Simulation summary

At the r²SCAN+rVV10 level, the band of the antisymmetric N-H stretch of NH2 bonded to Si (the lower in wavenumber of 2 such; one mode per cell) at the reacting site after the step N-H* + MoO2Cl2 → N-MoO2Cl* + HCl on Si(100)-(2×1) with coadsorbed NH₂ and H (one pair per dimer, all NH₂ along one edge of the dimer row) (1.2 nm² per periodic cell) (remark: the product may have lower forms) shows a ⟨d⟩ of the stretching bonds of 1.015 Å and a Cartesian interatomic force constant along the bond of 40.8 eV/Å².